Calculated properties

| crystal | space group | system | theory | ionization energy [eV] |
|---|---|---|---|---|
| cotunnite-type strontium hydride(101) | Pnma | outermost layer SrH, subsurface H, from the bulk band edges | HSE06 | 4.71 |
| Ca3Al2N4(010) | P21/c | outermost layer N, subsurface CaAl, from the bulk band edges | HSE06 | 3.79 |
| AlSiO3(OH) | P21/c | (001) surface, ending in O over SiH, from the bulk band edges | r2SCAN | 7.09 |
| Y2CoF8(11-1) | C2/m | outermost layer F, subsurface YF, F and F, from the bulk band edges | r²SCAN+U | 6.82 |
| CsCd4As3(102) | P4/mmm | outermost layer Cd, subsurface Cd and As, from the bulk band edges | r²SCAN+rVV10 | 4.02 |
| KBiO2 | C2/c | (001) surface, ending in O over KBi, from the bulk band edges | r2SCAN | 4.45 |
| Ag2Al2Te3S(11-1) | C2 | outermost layer AlTe, subsurface Te, from the bulk band edges | HSE06 | 5.81 |
| zinc silicate-I(21-31) | - | outermost layer Zn, subsurface Zn and 3 O, from the bulk band edges | HSE06 | 8.47 |
| Bi2SnTe4(10-17) | R-3m | outermost layer Te, subsurface Bi2SnTe2, from the bulk band edges | HSE06 | 4.82 |
| Sr6NbO8 | Fm-3m | (111) surface, ending in half a plane of Sr over O, from the bulk band edges | r2SCAN | 2.45 |
| Cu2CdGeSe3S(001) | Cm | outermost layer a half-occupied layer of Cu, subsurface 2 Se, from the bulk band edges | HSE06 | 5.17 |
| sodium nickel fluoride (NaNiF3) | Pnma | (100) slab, outermost layer 2 F, subsurface Na, from the bulk band edges | HSE06 | 8.51 |
| AgZn2AlTe4 | I-42m | (001) surface, ending in half a plane of Zn over 2 Te, from the bulk band edges | HSE06 | 5.48 |
| Ag2In2Te3S(001) | C2 | outermost layer Ag, subsurface Te, from the bulk band edges | r²SCAN+rVV10 | 5.21 |
| Cs3(B12H12)Cl(10-11) | R-3m | outermost layer a half-occupied layer of Cs2Cl, subsurface H, from the bulk band edges | HSE06 | 6.40 |
| GdBi2O4I(102) | P4/mmm | outermost layer O, subsurface O and GdBi2I, from the bulk band edges | r2SCAN | 5.80 |